DFT results

Task: estimate the RPBE on rescaled PBEsol geometries result for tungsten as a solute on the (111) face of cubic Rh in Fm-3m, #225 (with respect to substitutional W on a mid-terrace top-layer Rh site, unreconstructed stepped (332) surface with 12.3 Å wide terraces separated by close-packed, {111}-microfaceted B steps, one W every 8.0 Å along the step direction) (remark: not checked against measurements; a single point with large forces left, so relaxing it would change the energy).
Answer: site energy (in place of a step-edge Rh atom) 0.25 eV, site energy (in place of a top-layer Rh atom at the step's foot) -0.60 eV, site energy (attached to the step as an adatom, with the extra Rh atom at the bulk's energy) 1.18 eV and site energy (as an adatom on the terrace, with the extra Rh atom at the bulk's energy) 2.19 eV

Q: What does r2SCAN (VASP) give for Si-site N substitution at the I3 (T2) fault lying in the (0001) plane of hexagonal Si in P6₃/mmc, #194 (charge q = +1, vs. the same site in the bulk crystal) (remark: not checked against measurements)?
A: The site energy (1.2 Å from the fault's middle, in hexagonal stacking) is -0.030 eV, the site energy (2.0 Å from the fault's middle, in cubic stacking) is -0.028 eV, the site energy (4.3 Å from the fault's middle, in cubic stacking) is -0.032 eV, the site energy (5.1 Å from the fault's middle, in hexagonal stacking) is -0.003 eV and the site energy (13.8 Å from the fault's middle, in hexagonal stacking) is 0.000 eV.

Q: What does PBEsol on rescaled r2SCAN geometries (VASP) give for arsenic on a boron site at a coherent twin boundary (CTB) on (111) in cubic BAs in F-43m, #216 (rotational twin, 0 charge state, energy at its bulk site set to zero) (remark: not checked against measurements)?
A: The site energy (1.1 Å from the fault's middle towards the anion face, in hexagonal stacking) is 0.051 eV and the site energy (1.7 Å from the fault's middle towards the cation face, in cubic stacking) is -0.242 eV.

Task: estimate the PBEsol on rescaled r2SCAN geometries (VASP) result for Zr substituting for C at an intrinsic stacking fault (ISF) on (111) in cubic C in Fd-3m, #227 (charge q = 0, vs. the same site in the bulk crystal) (remark: not checked against measurements; a lower structure may be missing).
Answer: site energy (0.3 Å from the fault's middle, in hexagonal stacking) -0.779 eV and site energy (1.8 Å from the fault's middle, in hexagonal stacking) 0.123 eV

Task: estimate the HSE06 on r2SCAN geometries (VASP) result for Hg_Cd at the (0001) I2 stacking fault in hexagonal CdSe in P6₃mc, #186 (charge q = 0, vs. the same site in the bulk crystal) (remark: not checked against measurements).
Answer: site energy (0.4 Å from the fault's middle towards the cation face, in cubic stacking) -0.009 eV and site energy (3.1 Å from the fault's middle towards the anion face, in cubic stacking) -0.004 eV

Q: What does r2SCAN+rVV10 on rescaled PBEsol geometries give for platinum as a solute on the (111) face of cubic Cu in Fm-3m, #225 (non-reconstructed (557) slab, (100)-type close-packed steps, terraces 12.4 Å across, Pt line density 1/(7.6 Å) along the step, vs. Pt substituted for an outermost-layer Cu atom at mid-terrace) (remark: not checked against measurements)?
A: The site energy (in place of a step-edge Cu atom) is 0.27 eV, the site energy (in place of a top-layer Cu atom at the step's foot) is -0.05 eV, the site energy (attached to the step as an adatom, with the extra Cu atom at the bulk's energy) is 0.84 eV and the site energy (as an adatom on the terrace, with the extra Cu atom at the bulk's energy) is 1.96 eV.